indium(III) arsenide, Li_In defect, charge state -2
functional: PBEsol (partly with r²SCAN force constants) + T-matrix
remark: not checked against measurements; the defect's scattering is probably a little low; a weak resonance can come from the cell's size; the change in the bonds probably reaches beyond the atoms calculated; the host's gap nearly or wholly closes in this functional
frequency of resonant phonon scattering: 2.2 THz

gallium(III) arsenide, Pᵢ defect, charge state +1
functional: HSE06 (partly with r²SCAN force constants) + T-matrix
remark: not checked against measurements; the defect's scattering is probably a little low; a weak resonance can come from the cell's size; from a small supercell, whose images affect the defect strongly
frequency of resonant phonon scattering: 1.3 THz

indium gallium zinc oxide (space group R3m), Au_Zn defect, ordered cell, defect charge +1
functional: r²SCAN + T-matrix
remark: not checked against measurements; the defect's scattering is probably a little low; a weak resonance can come from the cell's size; the real, disordered material conducts heat much less well
frequency of resonant phonon scattering: 2.0 THz

aluminum nitride, Ta_Al defect, charge state +2
functional: HSE06 (partly with r²SCAN force constants) + T-matrix
remark: not checked against measurements; the defect's scattering is probably a little low; a weak resonance can come from the cell's size
frequency of resonant phonon scattering: 3.3 THz

rutile SnO2 (space group P42/mnm), Er on Sn's site, charge -1
functional: r²SCAN + T-matrix
remark: not checked against measurements; the defect's scattering is probably a little low; a weak resonance can come from the cell's size
frequency of resonant phonon scattering: 2.1 THz

4H-silicon carbide (space group P6₃mc), Ir_C defect, 4H polytype, quasicubic carbon site, +1 charge state
functional: r²SCAN + T-matrix
remark: not checked against measurements; the defect's scattering is probably a little low; a weak resonance can come from the cell's size
frequency of resonant phonon scattering: 2.2 THz

zincblende Ge₀.₅Si₀.₅ (space group F4̄3m), Pt_Ge defect, ordered approximant, zero net defect charge
functional: r²SCAN + T-matrix
remark: not checked against measurements; rough, as its electronic state depends on the k-points; the real, disordered material conducts heat much less well; rough, as an atom is too loosely held to be harmonic
frequency of resonant phonon scattering: 0.67 THz

silicon, Ta_Si defect, net charge +1, off-centre Ta in the optimised geometry
functional: PBEsol (partly with r²SCAN force constants) + T-matrix
remark: not checked against measurements; from a small supercell, whose images affect the defect strongly
frequency of resonant phonon scattering: 2.1 THz

cubic diamond (carbon), Pt_C defect, charge state +2
functional: PBEsol (partly with r²SCAN force constants) + T-matrix
remark: not checked against measurements; from a small supercell, whose images affect the defect strongly
frequency of resonant phonon scattering: 4.6 THz

cubic boron arsenide (space group F4̄3m), P_B defect, charge-neutral
functional: r²SCAN + T-matrix
remark: not checked against measurements; rough, as its electronic state depends on the k-points
frequency of resonant phonon scattering: 2.2 THz

gallium(III) nitride, Ir_Ga defect, charge state +2
functional: r²SCAN + T-matrix
remark: not checked against measurements; the defect's scattering is probably a little low; a weak resonance can come from the cell's size
frequency of resonant phonon scattering: 2.5 THz

beta-gallia, Feᵢ defect, charge state +1, 3 unpaired electrons
functional: PBEsol (partly with r²SCAN force constants) + T-matrix
remark: not checked against measurements; the defect's scattering is probably a little low; a weak resonance can come from the cell's size; leaves out scattering by the defect's spin or reorientation; rough, as an atom is too loosely held to be harmonic
frequency of resonant phonon scattering: 1.1 THz